Simulation summary

Crystal & Space group & System & Theory & avg. 1NN radial relaxation around the defect (+ outward, − inward) [Å] & Largest displacement magnitude among host-lattice atoms [Å] \\
\hline
SnGe$_6$Si & Amm2 & neutral Ge antisite on the Sn site (GeSn), 32 atoms/cell & r²SCAN & -0.128 & 0.130 \\
Ti$_4$BN$_2$ & Cmcm & neutral N-site vacancy (VN), 42 atoms/cell & r²SCAN & 0.054 & 0.097 \\
Ba2UCu2S5 & C2/m & neutral Ba vacancy, 30-atom cell & PBEsol & 0.043 & 0.199 \\
Ti$_3$HfGe$_2$Si$_6$ & C2 & neutral Si-site vacancy (VSi) (next to 4 Ge, 1 Hf, 5 Si and 4 Ti), 36 atoms/cell & r²SCAN & -0.022 & 0.133 \\
WMo3S4Se4 & Pmm2 & neutral Se vacancy (next to 2 Mo and 1 W), 24-atom cell & r²SCAN+rVV10 & -0.049 & 0.074 \\
Ni2GaGeO6 & R3 & neutral Ga vacancy, 40-atom cell & r²SCAN & 0.118 & 0.158 \\
Cu$_2$AgCl$_4$ & P$\bar{4}$2m & neutral Ag-site vacancy (VAg), 28 atoms/cell & r²SCAN & -0.079 & 0.098 \\
AuLa$_2$LiO$_2$Te$_2$ & P$\bar{4}$m2 & neutral La antisite on the Au site (LaAu), 32 atoms/cell & r²SCAN & 0.256 & 1.491 \\